Simulation summary

When CrIrTe (No. 63) (under 6 GPa) is calculated with r2SCAN+D3(BJ), the cell length a is 3.717 Å, the b-axis length is 15.49 Å, the length of lattice vector c is 3.805 Å, the volumetric mass density is 11.28 g/cm3, the mean distance to the closest neighbouring atom is 2.467 Å and the smallest first-neighbour distance of chromium is 2.346 Å.